Computed values

crystal; symmetry; case; theory; remark; result
Tm4Ni2C5; Pmm2, orthorhombic; -; PBE; -; E_f -0.4 eV per atom
GeBi2Te4; -; free-standing 2D crystal; HSE06@PBE; doubtful; IP 5.3 eV
CdZnCl4; -; sheet, +2% biaxial strain in its plane; HSE06; -; electron affinity χ 3.5 eV
AgCu2Au; P3m1, trigonal; (10-10) biaxial strain, ε = +2.4%; revPBE; doubtful; strain energy 7.095 meV atom⁻¹
Pb2RuSnO6; I4/m, tetragonal; -; MACE-MPA-0 (machine-learned potential); -; E_f -1.3 eV per atom
ZrTa2Mo3C6; P2/m, monoclinic; (001) biaxial strain, ε = +0.8%; PBEsol; -; mean atomic volume 11 Å³ per atom
CuInSSe; I212121, orthorhombic; (001) biaxial strain, ε = -3%; LDA; -; "first-shell Se bond distance (max.) 2.561 Å; strain along the (001) plane normal 3.997 %"
L10 TiGa; -; -1.2% axial strain in the [001] direction; r2SCAN; -; "D(E) averaged from about 0.2 eV below to about 0.2 eV above EF 0.628 states/eV per atom; mean magnitude of the group velocity on the Fermi surface 4.669 10⁵ m/s; strain energy 1.270 meV atom⁻¹; uniaxial tensile stress (negative in compression) -1.751 GPa"
TiTaGeSi3; C2, monoclinic; at a pressure of 6 GPa; PBE; -; mean atomic volume 14 Å³ per atom
SnPt3; Pm-3m, cubic; in the VPt3 lattice; PBE; -; D(E) averaged from about 0.2 eV below to about 0.2 eV above EF 0.278 states/eV per atom
AgAuAl; R3m; on the lattice of AgCuAl; PBE; -; "D(E) averaged from about 0.2 eV below to about 0.2 eV above EF 0.263 states/eV per atom; mean magnitude of the group velocity on the Fermi surface 9.683 10⁵ m/s"
SnPtS2Se2; -; sheet; r2SCAN; -; "lattice parameter a 3.690 Å; cell length b 6.369 Å; average nearest-neighbor distance ⟨dNN⟩ 2.475 Å; thickness excluding van der Waals radii 2.901 Å; minimum distance from Se to its nearest neighbors 2.500 Å; first-shell Se bond distance (max.) 2.689 Å"
SnWO5; Cc, monoclinic; -; r2SCAN; -; "lattice parameter a 13.04 Å; cell length b 4.850 Å; lattice parameter c 5.526 Å; D_calc 7.538 g/cc; conventional unit cell angle β 105.3 degrees; minimum distance from Sn to its nearest neighbors 1.940 Å"
ordered Zn0.5Hg0.5S; P-4m2, tetragonal; -; PBE; without LO-TO splitting; highest Γ-point phonon frequency 292 cm⁻¹
ordered Hg0.5Zn0.5Se; P-3m1, trigonal; -; rev-vdW-DF2; -; E_f -0.3 eV per atom
LiMgAs; Pnma; -; HSE06@PBE; -; calculated smallest valence-to-conduction band gap at the same k-point 1.983 eV